Computed values

| crystal | symmetry | case | method | surface energy γ [J/m^2] |
|---|---|---|---|---|
| TiMn3Co8Si4 | Pm-3m | (111) slab | DFT-r2SCAN | 2.76 |